compound; case; theory; remark; ¹⁷O C_Q [MHz]; quadrupolar asymmetry parameter η_Q
low-density a-InGaZnO4 (ρ = 5.53 g/cm³); "O atom (bonded to 3 In; 3.50 Å from the defect) at interstitial H (charge -1; as a hydroxyl; nearest metals Zn at 2.4 Å, Ga at 2.5 Å, In at 2.5 Å, In at 2.8 Å and Ga at 3.2 Å)"; r2SCAN; "such values missed their lab check; a learned potential made the glass; metals trap two of the electrons, and in HSE06 such forms are almost never as stable as charge +1; includes a lasting rearrangement of the glass"; 5.11; 0.62